{"formula": "Cs4Pa3O10", "sg": "I4/mmm, no. 139", "xc": "DFT (r2SCAN)", "r.m.s. amplitude of thermal vibration of Cs along the c-axis at T = 298 K [Å]": 0.103, "u_rms,⊥c(Cs, 298 K) [Å]": 0.105, "r.m.s. amplitude of thermal vibration of Pa along the c-axis at T = 298 K [Å]": 0.065, "u_rms,⊥c(Pa, 298 K) [Å]": 0.060, "r.m.s. amplitude of thermal vibration of O along the c-axis at T = 298 K [Å]": 0.102, "u_rms,⊥c(O, 298 K) [Å]": 0.104}
{"formula": "gamma-trizinc diphosphate", "xc": "DFT (r2SCAN)", "r.m.s. amplitude of vibration of oxygen parallel to the a axis at 298 K [Å]": 0.103, "rms vibrational amplitude of O in the b direction at 298 K [Å]": 0.101, "r.m.s. amplitude of thermal vibration of O along the c-axis at T = 298 K [Å]": 0.107}
{"formula": "Sr3CuIrO6", "sg": "C2/c", "xc": "DFT (r2SCAN)", "r.m.s. amplitude of vibration of iridium parallel to the a axis at 298 K [Å]": 0.057, "rms vibrational amplitude of Ir in the b direction at 298 K [Å]": 0.059, "r.m.s. amplitude of thermal vibration of Ir along the c-axis at T = 298 K [Å]": 0.055, "r.m.s. amplitude of vibration of oxygen parallel to the a axis at 298 K [Å]": 0.083, "rms vibrational amplitude of O in the b direction at 298 K [Å]": 0.091, "r.m.s. amplitude of thermal vibration of O along the c-axis at T = 298 K [Å]": 0.080}
{"formula": "Zn4TeSe3", "sg": "R3m, no. 160", "xc": "r2SCAN+rVV10", "r.m.s. amplitude of thermal vibration of Zn along the c-axis at T = 298 K [Å]": 0.115, "u_rms,⊥c(Zn, 298 K) [Å]": 0.117, "r.m.s. amplitude of thermal vibration of Te along the c-axis at T = 298 K [Å]": 0.102, "u_rms,⊥c(Te, 298 K) [Å]": 0.104, "r.m.s. amplitude of thermal vibration of Se along the c-axis at T = 298 K [Å]": 0.099, "u_rms,⊥c(Se, 298 K) [Å]": 0.099}
{"formula": "Ba7In(BO3)6", "sg": "R-3, no. 148", "xc": "DFT (r2SCAN)", "r.m.s. amplitude of thermal vibration of Ba along the c-axis at T = 298 K [Å]": 0.096, "u_rms,⊥c(Ba, 298 K) [Å]": 0.106, "r.m.s. amplitude of thermal vibration of In along the c-axis at T = 298 K [Å]": 0.079, "u_rms,⊥c(In, 298 K) [Å]": 0.082, "r.m.s. amplitude of thermal vibration of B along the c-axis at T = 298 K [Å]": 0.088, "u_rms,⊥c(B, 298 K) [Å]": 0.094}
{"formula": "RbRa2Ni2F9", "sg": "R3m, no. 160", "xc": "r2SCAN+U", "r.m.s. amplitude of thermal vibration of F along the c-axis at T = 298 K [Å]": 0.114, "u_rms,⊥c(F, 298 K) [Å]": 0.114}
{"formula": "HgCd3O4", "sg": "Pmn21, no. 31", "xc": "DFT (r2SCAN)", "r.m.s. amplitude of vibration of oxygen parallel to the a axis at 298 K [Å]": 0.121, "rms vibrational amplitude of O in the b direction at 298 K [Å]": 0.121, "r.m.s. amplitude of thermal vibration of O along the c-axis at T = 298 K [Å]": 0.130}
{"formula": "U2(C2O4)F6·2H2O", "sg": "C2/c", "xc": "r2SCAN+U", "r.m.s. amplitude of vibration of carbon parallel to the a axis at 298 K [Å]": 0.085, "rms vibrational amplitude of C in the b direction at 298 K [Å]": 0.108, "r.m.s. amplitude of thermal vibration of C along the c-axis at T = 298 K [Å]": 0.100, "r.m.s. amplitude of vibration of oxygen parallel to the a axis at 298 K [Å]": 0.113, "rms vibrational amplitude of O in the b direction at 298 K [Å]": 0.117, "r.m.s. amplitude of thermal vibration of O along the c-axis at T = 298 K [Å]": 0.127}
{"formula": "groutite (manganese(III) oxide hydroxide)", "xc": "r2SCAN+U", "r.m.s. amplitude of vibration of manganese parallel to the a axis at 298 K [Å]": 0.077, "rms vibrational amplitude of Mn in the b direction at 298 K [Å]": 0.059, "r.m.s. amplitude of thermal vibration of Mn along the c-axis at T = 298 K [Å]": 0.070, "r.m.s. amplitude of vibration of oxygen parallel to the a axis at 298 K [Å]": 0.087, "rms vibrational amplitude of O in the b direction at 298 K [Å]": 0.073, "r.m.s. amplitude of thermal vibration of O along the c-axis at T = 298 K [Å]": 0.076}
{"formula": "HoOF", "sg": "R-3m", "xc": "DFT (r2SCAN)", "r.m.s. amplitude of thermal vibration of Ho along the c-axis at T = 298 K [Å]": 0.062, "u_rms,⊥c(Ho, 298 K) [Å]": 0.061, "r.m.s. amplitude of thermal vibration of O along the c-axis at T = 298 K [Å]": 0.073, "u_rms,⊥c(O, 298 K) [Å]": 0.071, "r.m.s. amplitude of thermal vibration of F along the c-axis at T = 298 K [Å]": 0.083, "u_rms,⊥c(F, 298 K) [Å]": 0.087}
{"formula": "Tm2O2(CN2)", "sg": "P-3m1", "xc": "DFT (r2SCAN)", "r.m.s. amplitude of thermal vibration of Tm along the c-axis at T = 298 K [Å]": 0.066, "u_rms,⊥c(Tm, 298 K) [Å]": 0.067, "r.m.s. amplitude of thermal vibration of C along the c-axis at T = 298 K [Å]": 0.071, "u_rms,⊥c(C, 298 K) [Å]": 0.087, "r.m.s. amplitude of thermal vibration of O along the c-axis at T = 298 K [Å]": 0.076, "u_rms,⊥c(O, 298 K) [Å]": 0.076}
{"formula": "YInS3", "sg": "P21/m, no. 11", "xc": "r2SCAN+rVV10", "r.m.s. amplitude of vibration of yttrium parallel to the a axis at 298 K [Å]": 0.117, "rms vibrational amplitude of Y in the b direction at 298 K [Å]": 0.096, "r.m.s. amplitude of thermal vibration of Y along the c-axis at T = 298 K [Å]": 0.107, "r.m.s. amplitude of vibration of indium parallel to the a axis at 298 K [Å]": 0.114, "rms vibrational amplitude of In in the b direction at 298 K [Å]": 0.110, "r.m.s. amplitude of thermal vibration of In along the c-axis at T = 298 K [Å]": 0.152}
{"formula": "SnSb4Se7", "sg": "P-3m1, no. 164", "xc": "r2SCAN+rVV10", "r.m.s. amplitude of thermal vibration of Sn along the c-axis at T = 298 K [Å]": 0.165, "u_rms,⊥c(Sn, 298 K) [Å]": 0.106, "r.m.s. amplitude of thermal vibration of Sb along the c-axis at T = 298 K [Å]": 0.178, "u_rms,⊥c(Sb, 298 K) [Å]": 0.116, "r.m.s. amplitude of thermal vibration of Se along the c-axis at T = 298 K [Å]": 0.147, "u_rms,⊥c(Se, 298 K) [Å]": 0.102}
{"formula": "Sr2ScF7", "sg": "P21/c, no. 14", "xc": "DFT (r2SCAN)", "r.m.s. amplitude of vibration of strontium parallel to the a axis at 298 K [Å]": 0.093, "rms vibrational amplitude of Sr in the b direction at 298 K [Å]": 0.083, "r.m.s. amplitude of thermal vibration of Sr along the c-axis at T = 298 K [Å]": 0.082, "r.m.s. amplitude of vibration of scandium parallel to the a axis at 298 K [Å]": 0.078, "rms vibrational amplitude of Sc in the b direction at 298 K [Å]": 0.075, "r.m.s. amplitude of thermal vibration of Sc along the c-axis at T = 298 K [Å]": 0.076}
{"formula": "SrZnV2O7", "sg": "P21/c, no. 14", "xc": "DFT (r2SCAN)", "r.m.s. amplitude of vibration of vanadium parallel to the a axis at 298 K [Å]": 0.082, "rms vibrational amplitude of V in the b direction at 298 K [Å]": 0.072, "r.m.s. amplitude of thermal vibration of V along the c-axis at T = 298 K [Å]": 0.077, "r.m.s. amplitude of vibration of oxygen parallel to the a axis at 298 K [Å]": 0.112, "rms vibrational amplitude of O in the b direction at 298 K [Å]": 0.100, "r.m.s. amplitude of thermal vibration of O along the c-axis at T = 298 K [Å]": 0.109}
{"formula": "K2Cu(CO3)2", "sg": "Fdd2", "xc": "DFT (r2SCAN)", "r.m.s. amplitude of vibration of potassium parallel to the a axis at 298 K [Å]": 0.139, "rms vibrational amplitude of K in the b direction at 298 K [Å]": 0.128, "r.m.s. amplitude of thermal vibration of K along the c-axis at T = 298 K [Å]": 0.151, "r.m.s. amplitude of vibration of copper parallel to the a axis at 298 K [Å]": 0.111, "rms vibrational amplitude of Cu in the b direction at 298 K [Å]": 0.087, "r.m.s. amplitude of thermal vibration of Cu along the c-axis at T = 298 K [Å]": 0.124}
{"formula": "CaV2O4", "sg": "P21/c, no. 14", "xc": "r2SCAN+U", "r.m.s. amplitude of vibration of oxygen parallel to the a axis at 298 K [Å]": 0.066, "rms vibrational amplitude of O in the b direction at 298 K [Å]": 0.068, "r.m.s. amplitude of thermal vibration of O along the c-axis at T = 298 K [Å]": 0.069}
{"formula": "BaCuS3", "sg": "P21", "xc": "r2SCAN+rVV10", "r.m.s. amplitude of vibration of barium parallel to the a axis at 298 K [Å]": 0.125, "rms vibrational amplitude of Ba in the b direction at 298 K [Å]": 0.117, "r.m.s. amplitude of thermal vibration of Ba along the c-axis at T = 298 K [Å]": 0.122, "r.m.s. amplitude of vibration of copper parallel to the a axis at 298 K [Å]": 0.124, "rms vibrational amplitude of Cu in the b direction at 298 K [Å]": 0.127, "r.m.s. amplitude of thermal vibration of Cu along the c-axis at T = 298 K [Å]": 0.125}
{"formula": "Y2MnScS6", "sg": "P21/c, no. 14", "xc": "DFT (r2SCAN)", "r.m.s. amplitude of vibration of scandium parallel to the a axis at 298 K [Å]": 0.089, "rms vibrational amplitude of Sc in the b direction at 298 K [Å]": 0.091, "r.m.s. amplitude of thermal vibration of Sc along the c-axis at T = 298 K [Å]": 0.091, "r.m.s. amplitude of vibration of sulfur parallel to the a axis at 298 K [Å]": 0.092, "rms vibrational amplitude of S in the b direction at 298 K [Å]": 0.090, "r.m.s. amplitude of thermal vibration of S along the c-axis at T = 298 K [Å]": 0.097}
{"formula": "Ba2Cu(PO4)2", "sg": "C2/m, no. 12", "xc": "DFT (r2SCAN)", "r.m.s. amplitude of vibration of phosphorus parallel to the a axis at 298 K [Å]": 0.078, "rms vibrational amplitude of P in the b direction at 298 K [Å]": 0.083, "r.m.s. amplitude of thermal vibration of P along the c-axis at T = 298 K [Å]": 0.086, "r.m.s. amplitude of vibration of oxygen parallel to the a axis at 298 K [Å]": 0.098, "rms vibrational amplitude of O in the b direction at 298 K [Å]": 0.114, "r.m.s. amplitude of thermal vibration of O along the c-axis at T = 298 K [Å]": 0.113}
{"formula": "Pr4O4Se3", "sg": "Amm2", "xc": "DFT (r2SCAN)", "r.m.s. amplitude of vibration of selenium parallel to the a axis at 298 K [Å]": 0.122, "rms vibrational amplitude of Se in the b direction at 298 K [Å]": 0.093, "r.m.s. amplitude of thermal vibration of Se along the c-axis at T = 298 K [Å]": 0.091}
{"formula": "CaCo3V4O12", "sg": "P1, no. 1", "xc": "r2SCAN+U", "r.m.s. amplitude of vibration of vanadium parallel to the a axis at 298 K [Å]": 0.060, "rms vibrational amplitude of V in the b direction at 298 K [Å]": 0.062, "r.m.s. amplitude of thermal vibration of V along the c-axis at T = 298 K [Å]": 0.062, "r.m.s. amplitude of vibration of oxygen parallel to the a axis at 298 K [Å]": 0.077, "rms vibrational amplitude of O in the b direction at 298 K [Å]": 0.078, "r.m.s. amplitude of thermal vibration of O along the c-axis at T = 298 K [Å]": 0.079}
{"formula": "Na2Cu2ZrS4", "sg": "C2/m, no. 12", "xc": "DFT (r2SCAN)", "r.m.s. amplitude of vibration of sodium parallel to the a axis at 298 K [Å]": 0.168, "rms vibrational amplitude of Na in the b direction at 298 K [Å]": 0.150, "r.m.s. amplitude of thermal vibration of Na along the c-axis at T = 298 K [Å]": 0.166, "r.m.s. amplitude of vibration of copper parallel to the a axis at 298 K [Å]": 0.111, "rms vibrational amplitude of Cu in the b direction at 298 K [Å]": 0.119, "r.m.s. amplitude of thermal vibration of Cu along the c-axis at T = 298 K [Å]": 0.132}
{"formula": "Cs2TiOF4", "sg": "Cmcm, no. 63", "xc": "DFT (r2SCAN)", "r.m.s. amplitude of vibration of cesium parallel to the a axis at 298 K [Å]": 0.140, "rms vibrational amplitude of Cs in the b direction at 298 K [Å]": 0.157, "r.m.s. amplitude of thermal vibration of Cs along the c-axis at T = 298 K [Å]": 0.149, "r.m.s. amplitude of vibration of titanium parallel to the a axis at 298 K [Å]": 0.115, "rms vibrational amplitude of Ti in the b direction at 298 K [Å]": 0.130, "r.m.s. amplitude of thermal vibration of Ti along the c-axis at T = 298 K [Å]": 0.127}